Relaxed structures from a DFT study of interstitial C at the Si core of the 90° Shockley partial in SiC (F-43m)

They can include metastable forms and reference structures, such as a clean host or a free molecule. Learned potentials proposed many of the starting structures, and made any amorphous part.

The defect in the dipole's cell (C289Si288, charge -1, net moment 1 μB), relaxed in r2SCAN:
577
Lattice="15.0888 -15.1411 0.0158 16.9147 15.1411 -0.0209 0 0 12.3218" pbc="T T T"
C 12.056 -10.413 0.013
C 17.4 -10.405 0.01
Si 13.839 -9.777 0.011
Si 19.157 -9.759 0.013
C 8.441 -7.883 0.02
C 13.823 -7.882 0.011
C 19.14 -7.881 0.012
Si 15.608 -7.256 0.01
Si 20.908 -7.263 0.014
Si 10.235 -7.227 0.016
C 15.642 -5.365 0.01
C 20.927 -5.387 0.015
C 10.258 -5.309 0.015
Si 22.698 -4.789 0.027
Si 6.597 -4.698 0.015
Si 12.078 -4.701 0.016
Si 17.429 -4.739 0.008
C 22.752 -2.903 0.027
C 27.843 -2.917 0.007
C 6.514 -2.81 0.001
C 12.177 -2.809 0.021
C 17.536 -2.849 0.003
Si 2.863 -2.207 0.001
Si 14.02 -2.194 0.013
C 2.595 -0.318 0.001
C 14.29 -0.311 0.011
C 16.281 2.209 0.002
C 27.271 2.158 0.005
C 11.058 2.325 0.004
Si 18.081 2.838 -0.003
Si 29.047 2.831 -0.007
Si 12.815 2.887 0.008
C 18.155 4.729 0.003
C 23.551 4.679 0.029
C 12.863 4.758 0.011
Si 19.95 5.35 0.006
Si 25.353 5.333 0.006
Si 9.346 5.387 -0.004
Si 14.626 5.372 0.007
C 9.34 7.243 0.002
C 19.964 7.247 0.003
C 14.632 7.251 0.008
Si 11.103 7.852 0.024
Si 16.396 7.882 0.001
Si 21.754 7.882 0.008
C 11.079 9.716 0.05
C 16.356 9.769 -0.005
C 21.725 9.781 -0.005
Si 12.825 10.355 0.007
Si 18.12 10.402 -0.009
Si 23.547 2.755 0.065
Si 24.522 -2.324 0.171
Si 10.859 0.477 0.164
C 25.057 -0.5 0.605
Si 8.642 0.504 1.079
C 26.591 -0.494 1.315
C 13.057 -12.936 1.545
Si 14.821 -12.299 1.547
C 14.742 -10.408 1.549
C 20.046 -10.398 1.542
Si 16.511 -9.777 1.549
C 16.492 -7.889 1.549
C 18.291 -5.375 1.549
Si 9.344 -4.617 1.538
C 20.148 -2.873 1.543
C 3.799 -2.841 1.544
C 9.373 -2.662 1.491
Si 16.693 -2.207 1.542
C 22.172 -0.385 1.49
C 5.266 -0.302 1.52
C 16.948 -0.321 1.523
Si 3.469 0.319 1.527
Si 18.766 0.307 1.498
Si 30.178 0.311 1.508
C 3.277 2.213 1.526
C 13.653 2.227 1.548
C 18.965 2.195 1.53
C 8.479 2.339 1.459
Si 15.428 2.849 1.544
Si 20.797 2.8 1.534
Si 5.018 2.862 1.521
Si 10.216 2.955 1.536
C 15.498 4.737 1.545
C 20.847 4.704 1.544
C 26.245 4.666 1.54
C 10.228 4.805 1.544
Si 6.712 5.375 1.531
Si 17.275 5.363 1.543
C 17.286 7.254 1.542
Si 19.065 7.881 1.541
C 13.712 9.751 1.55
C 19.027 9.773 1.533
Si 15.46 10.394 1.536
Si 20.807 10.41 1.535
C 15.368 12.28 1.522
Si 17.108 12.926 1.519
C 16.892 14.818 1.512
Si 11.132 -9.799 1.555
C 11.127 -7.881 1.554
C 21.781 -7.899 1.552
Si 18.264 -7.259 1.55
Si 23.547 -7.298 1.557
Si 7.542 -7.23 1.561
Si 12.927 -7.248 1.553
C 23.54 -5.448 1.563
C 7.538 -5.306 1.553
C 12.96 -5.349 1.556
Si 20.065 -4.758 1.552
Si 25.289 -4.839 1.628
Si 14.766 -4.728 1.552
C 14.875 -2.838 1.552
Si 21.922 -2.275 1.556
Si 26.964 -2.33 1.555
Si 5.586 -2.187 1.56
Si 11.298 -2.127 1.554
C 11.737 -0.274 1.603
Si 13.495 0.336 1.567
Si 26.272 2.728 1.552
Si 22.655 5.325 1.568
Si 11.994 5.386 1.552
C 11.991 7.249 1.56
C 22.664 7.244 1.55
Si 13.748 7.875 1.55
C 25.261 -2.995 1.716
C 24.386 2.105 1.657
Si 23.92 0.231 1.869
C 7.903 -0.236 2.592
Si 8.458 -2.013 3.044
C 29.279 -0.336 3.007
Si 21.341 0.266 3.02
Si 27.404 0.265 2.962
Si 6.167 0.373 3.009
Si 7.633 2.871 3.049
C 15.727 -12.931 3.083
Si 17.483 -12.299 3.083
C 12.052 -10.421 3.09
C 17.403 -10.412 3.086
Si 13.836 -9.781 3.088
Si 19.162 -9.779 3.083
C 8.439 -7.887 3.099
C 13.822 -7.887 3.089
C 19.136 -7.901 3.087
Si 15.607 -7.257 3.088
Si 20.898 -7.284 3.088
Si 10.229 -7.219 3.091
C 15.643 -5.367 3.089
C 20.903 -5.423 3.09
C 10.242 -5.288 3.086
Si 22.668 -4.849 3.096
Si 6.613 -4.68 3.1
Si 12.067 -4.692 3.094
Si 17.428 -4.739 3.087
C 22.675 -3.022 3.092
C 17.533 -2.851 3.084
C 27.847 -2.902 3.102
C 6.563 -2.792 3.098
C 12.152 -2.799 3.098
Si 2.868 -2.212 3.081
Si 14.015 -2.184 3.093
Si 19.323 -2.226 3.08
C 2.64 -0.32 3.071
C 14.328 -0.306 3.098
C 19.549 -0.338 3.058
Si 0.838 0.317 3.064
Si 16.118 0.321 3.079
Si 10.912 0.419 3.121
C 5.898 2.248 3.054
C 16.294 2.211 3.079
C 21.661 2.153 3.098
C 27.246 2.164 3.064
C 11.052 2.303 3.08
Si 18.09 2.837 3.075
Si 29.036 2.82 3.059
Si 12.814 2.884 3.088
C 18.159 4.729 3.08
C 23.547 4.677 3.13
C 7.601 4.756 3.067
C 12.865 4.76 3.091
Si 19.954 5.348 3.084
Si 25.353 5.329 3.088
Si 9.349 5.399 3.081
Si 14.629 5.373 3.087
C 19.966 7.247 3.081
C 9.338 7.254 3.087
C 14.634 7.253 3.088
Si 11.108 7.849 3.106
Si 16.398 7.884 3.082
Si 21.757 7.884 3.086
C 11.089 9.702 3.132
C 16.357 9.771 3.077
C 21.732 9.785 3.075
Si 12.826 10.359 3.096
Si 18.121 10.402 3.072
C 18.022 12.291 3.061
Si 14.465 12.916 3.054
Si 23.535 2.755 3.186
Si 24.355 -2.35 3.269
C 9.226 -0.228 3.4
C 23.844 -0.515 3.733
C 22.305 -0.505 4.406
C 26.734 -0.38 4.546
C 13.044 -12.938 4.618
Si 14.817 -12.303 4.62
C 14.738 -10.412 4.627
C 20.051 -10.396 4.621
Si 11.15 -9.777 4.63
Si 16.51 -9.78 4.624
C 11.137 -7.87 4.627
C 16.49 -7.892 4.627
C 21.782 -7.89 4.626
Si 18.261 -7.263 4.624
Si 23.548 -7.285 4.643
Si 7.538 -7.241 4.641
Si 12.932 -7.244 4.628
C 18.286 -5.382 4.627
C 23.543 -5.429 4.649
C 7.531 -5.327 4.638
C 12.965 -5.349 4.626
Si 20.059 -4.772 4.626
Si 9.336 -4.654 4.642
Si 14.768 -4.728 4.628
C 20.134 -2.897 4.624
C 3.803 -2.837 4.624
C 14.879 -2.839 4.627
C 9.343 -2.737 4.647
Si 21.904 -2.332 4.614
Si 26.958 -2.272 4.632
Si 5.588 -2.189 4.609
Si 16.693 -2.205 4.624
Si 11.275 -2.125 4.639
C 5.328 -0.293 4.58
C 16.944 -0.32 4.624
Si 3.507 0.323 4.592
Si 13.492 0.339 4.641
Si 18.743 0.311 4.606
Si 30.158 0.309 4.564
C 3.288 2.214 4.603
C 13.66 2.232 4.628
C 18.953 2.201 4.62
C 8.478 2.336 4.644
Si 15.435 2.85 4.621
Si 20.777 2.814 4.623
Si 26.342 2.807 4.637
Si 5.027 2.862 4.596
Si 10.231 2.96 4.624
C 15.503 4.739 4.625
C 20.839 4.712 4.629
C 26.28 4.71 4.623
C 10.23 4.809 4.622
Si 6.714 5.385 4.601
Si 11.999 5.389 4.633
Si 17.279 5.364 4.622
C 22.658 7.245 4.633
C 11.993 7.251 4.644
C 17.289 7.255 4.622
Si 13.752 7.875 4.63
Si 19.068 7.881 4.621
C 13.717 9.748 4.63
C 19.031 9.775 4.614
Si 15.462 10.398 4.616
Si 20.81 10.411 4.612
C 15.369 12.287 4.6
Si 17.111 12.929 4.597
C 16.893 14.821 4.571
Si 25.299 -4.826 4.687
C 25.277 -2.974 4.741
C 11.717 -0.26 4.665
C 24.56 2.14 4.742
Si 22.646 5.334 4.651
Si 24.989 0.258 4.953
Si 8.858 0.546 4.967
C 2.66 -0.311 6.142
C 19.635 -0.342 6.106
C 29.362 -0.339 6.119
Si 0.836 0.319 6.136
Si 21.513 0.256 6.051
Si 27.569 0.264 6.079
C 21.692 2.153 6.14
C 5.889 2.25 6.148
Si 7.591 2.961 6.146
C 18.03 12.299 6.142
Si 14.471 12.908 6.141
C 15.722 -12.93 6.157
Si 17.477 -12.295 6.154
C 12.056 -10.414 6.171
C 17.404 -10.406 6.16
Si 13.839 -9.777 6.169
Si 19.16 -9.759 6.153
C 8.441 -7.889 6.182
C 13.822 -7.882 6.17
C 19.141 -7.881 6.161
Si 15.608 -7.256 6.168
Si 20.908 -7.259 6.165
Si 10.238 -7.238 6.17
C 15.642 -5.365 6.169
C 20.927 -5.385 6.17
C 10.264 -5.333 6.163
Si 22.698 -4.788 6.187
Si 6.597 -4.705 6.173
Si 12.078 -4.709 6.165
Si 17.429 -4.738 6.167
C 22.752 -2.902 6.187
C 27.845 -2.914 6.168
C 6.516 -2.816 6.174
C 12.179 -2.819 6.158
C 17.535 -2.848 6.165
Si 2.879 -2.203 6.162
Si 8.315 -2.165 6.154
Si 14.02 -2.192 6.166
Si 19.333 -2.225 6.156
C 7.806 -0.306 6.211
C 14.315 -0.311 6.174
Si 16.101 0.321 6.161
Si 6.077 0.356 6.157
Si 10.911 0.539 6.196
C 16.288 2.211 6.165
C 27.272 2.158 6.165
C 11.097 2.385 6.172
Si 18.084 2.84 6.159
Si 23.546 2.753 6.227
Si 29.048 2.831 6.151
Si 12.844 2.911 6.17
C 18.157 4.731 6.165
C 23.55 4.677 6.192
C 7.583 4.808 6.152
C 12.879 4.777 6.172
Si 25.352 5.329 6.168
Si 9.35 5.4 6.164
Si 14.637 5.383 6.167
Si 19.951 5.351 6.168
C 19.965 7.248 6.165
C 9.342 7.252 6.168
C 14.64 7.261 6.17
Si 11.106 7.858 6.186
Si 16.402 7.889 6.163
Si 21.754 7.882 6.168
C 11.081 9.72 6.212
C 16.362 9.776 6.158
C 21.725 9.782 6.159
Si 12.827 10.358 6.168
Si 18.127 10.408 6.153
Si 24.521 -2.324 6.332
C 25.057 -0.5 6.766
C 26.591 -0.492 7.475
Si 8.757 0.54 7.534
C 9.407 -2.751 7.648
C 13.058 -12.935 7.702
Si 14.823 -12.297 7.702
C 14.743 -10.407 7.706
C 20.033 -10.366 7.69
Si 11.133 -9.803 7.715
Si 16.513 -9.776 7.703
C 11.129 -7.888 7.714
C 16.493 -7.889 7.707
C 21.774 -7.873 7.708
Si 12.928 -7.251 7.712
Si 18.264 -7.259 7.705
Si 23.546 -7.289 7.719
Si 7.544 -7.235 7.723
C 18.292 -5.375 7.707
C 23.541 -5.442 7.725
C 7.546 -5.306 7.714
C 12.961 -5.35 7.713
Si 20.065 -4.757 7.71
Si 9.365 -4.67 7.686
Si 14.767 -4.729 7.711
C 20.148 -2.873 7.704
C 3.816 -2.821 7.714
C 14.873 -2.837 7.712
Si 21.922 -2.275 7.717
Si 26.964 -2.328 7.715
Si 11.322 -2.153 7.685
Si 16.691 -2.208 7.704
Si 5.599 -2.145 7.72
C 22.172 -0.385 7.653
C 5.294 -0.259 7.731
C 11.7 -0.293 7.71
C 16.94 -0.321 7.695
Si 3.474 0.336 7.701
Si 13.476 0.329 7.704
Si 18.762 0.307 7.665
Si 30.181 0.312 7.66
C 3.261 2.225 7.683
C 13.653 2.221 7.709
C 18.964 2.196 7.693
C 8.443 2.357 7.679
Si 26.272 2.727 7.713
Si 15.43 2.847 7.706
Si 20.797 2.801 7.697
Si 4.983 2.904 7.668
Si 10.213 2.942 7.704
C 15.499 4.736 7.707
C 20.848 4.705 7.706
C 26.246 4.664 7.702
C 10.223 4.799 7.712
Si 22.655 5.325 7.73
Si 6.696 5.414 7.682
Si 11.993 5.383 7.712
Si 17.276 5.365 7.705
C 11.99 7.247 7.723
C 22.666 7.247 7.712
C 17.29 7.257 7.704
Si 13.748 7.874 7.711
Si 19.07 7.888 7.702
C 13.713 9.752 7.711
C 19.036 9.783 7.697
Si 15.462 10.396 7.698
Si 20.817 10.426 7.696
C 15.37 12.282 7.682
Si 17.11 12.929 7.677
C 16.899 14.821 7.655
Si 25.29 -4.836 7.79
C 24.386 2.105 7.819
C 25.262 -2.993 7.878
Si 23.921 0.231 8.031
C 9.122 -0.296 9.134
Si 27.405 0.265 9.121
C 15.715 -12.928 9.243
Si 17.466 -12.29 9.244
C 17.397 -10.405 9.246
Si 13.838 -9.781 9.248
Si 19.152 -9.764 9.243
C 19.133 -7.891 9.248
Si 15.609 -7.258 9.249
Si 20.894 -7.271 9.249
C 10.254 -5.309 9.248
Si 17.429 -4.741 9.248
C 17.532 -2.853 9.246
C 6.638 -2.669 9.25
Si 2.86 -2.202 9.241
Si 19.322 -2.229 9.242
Si 8.597 -2.116 9.214
C 2.604 -0.311 9.221
C 19.548 -0.34 9.222
C 29.282 -0.335 9.162
Si 0.817 0.32 9.217
Si 16.09 0.321 9.246
Si 21.341 0.265 9.183
C 11.024 2.239 9.238
C 16.286 2.209 9.244
C 27.248 2.163 9.224
C 5.813 2.364 9.221
Si 18.087 2.836 9.237
Si 29.038 2.82 9.219
Si 12.794 2.855 9.246
Si 7.563 2.981 9.202
C 12.849 4.736 9.25
C 18.16 4.731 9.242
C 7.575 4.826 9.221
Si 25.354 5.327 9.25
Si 9.344 5.403 9.245
Si 14.619 5.361 9.246
Si 19.957 5.354 9.245
C 14.628 7.244 9.249
C 19.975 7.26 9.242
Si 16.395 7.88 9.244
Si 21.77 7.902 9.247
C 16.356 9.768 9.238
C 21.758 9.824 9.237
Si 18.12 10.403 9.234
C 18.019 12.291 9.221
Si 14.464 12.916 9.213
C 12.054 -10.421 9.252
C 8.442 -7.888 9.261
C 13.823 -7.886 9.251
Si 10.236 -7.231 9.253
C 15.643 -5.368 9.25
C 20.902 -5.415 9.252
Si 22.667 -4.845 9.258
Si 12.074 -4.699 9.255
Si 6.649 -4.64 9.255
C 22.675 -3.02 9.253
C 27.847 -2.902 9.262
C 12.154 -2.8 9.261
Si 14.01 -2.191 9.253
C 14.269 -0.306 9.268
Si 10.873 0.352 9.259
Si 5.993 0.508 9.317
C 21.661 2.153 9.259
Si 23.535 2.756 9.347
C 23.548 4.678 9.291
C 9.338 7.257 9.251
Si 11.107 7.848 9.268
C 11.089 9.701 9.293
Si 12.825 10.359 9.257
Si 24.356 -2.348 9.43
C 23.845 -0.515 9.894
Si 8.076 0.526 10.376
C 22.306 -0.504 10.568
C 26.736 -0.38 10.707
Si 30.151 0.308 10.725
C 8.43 2.33 10.711
C 16.879 14.821 10.731
C 13.04 -12.939 10.781
Si 14.812 -12.302 10.785
C 14.737 -10.411 10.79
C 20.03 -10.365 10.795
Si 11.151 -9.777 10.795
Si 16.509 -9.779 10.79
C 11.138 -7.868 10.795
C 16.49 -7.891 10.791
C 21.776 -7.874 10.792
Si 18.261 -7.263 10.791
Si 23.546 -7.282 10.805
Si 7.542 -7.233 10.801
Si 12.933 -7.243 10.793
C 18.287 -5.383 10.791
C 23.543 -5.427 10.81
C 7.544 -5.304 10.797
C 12.964 -5.345 10.793
Si 20.059 -4.772 10.791
Si 25.299 -4.826 10.848
Si 9.359 -4.66 10.801
Si 14.769 -4.728 10.791
C 20.135 -2.897 10.786
C 3.799 -2.837 10.778
C 14.876 -2.839 10.79
C 9.396 -2.739 10.803
Si 21.905 -2.331 10.776
Si 26.959 -2.272 10.793
Si 16.69 -2.208 10.786
Si 5.569 -2.146 10.778
Si 11.287 -2.15 10.823
C 5.138 -0.284 10.775
C 16.931 -0.322 10.782
Si 3.401 0.329 10.776
Si 13.425 0.339 10.819
Si 18.738 0.31 10.765
C 3.25 2.225 10.773
C 13.637 2.221 10.79
C 18.95 2.2 10.78
Si 15.422 2.843 10.784
Si 20.777 2.815 10.784
Si 26.343 2.807 10.798
Si 4.975 2.906 10.777
Si 10.191 2.897 10.77
C 15.493 4.732 10.786
C 20.841 4.715 10.79
C 26.282 4.71 10.784
C 10.215 4.766 10.778
Si 22.648 5.338 10.811
Si 6.697 5.409 10.77
Si 11.982 5.367 10.793
Si 17.274 5.361 10.783
C 11.985 7.235 10.803
C 17.287 7.251 10.783
C 22.663 7.254 10.792
Si 13.745 7.864 10.791
Si 19.068 7.882 10.782
C 13.712 9.74 10.79
C 19.032 9.775 10.774
Si 15.458 10.393 10.776
Si 20.811 10.417 10.775
C 15.363 12.283 10.76
Si 17.103 12.928 10.757
C 25.277 -2.974 10.902
C 11.572 -0.267 10.869
C 24.561 2.14 10.902
Si 24.99 0.259 11.114
C 7.763 -0.281 11.994
Si 21.514 0.256 12.21
Si 27.569 0.263 12.242
C 15.713 -12.931 12.327
Si 17.467 -12.293 12.331
Si 19.334 -2.225 12.317
Si 8.3 -2.113 12.264
C 19.636 -0.342 12.263
C 29.362 -0.34 12.284
Si 0.804 0.316 12.31
Si 6.011 0.34 12.274
Si 16.09 0.32 12.317
C 5.878 2.244 12.29
C 21.693 2.154 12.3
Si 7.592 2.939 12.27
C 7.579 4.793 12.297
C 18.019 12.29 12.3
Si 14.469 12.906 12.302
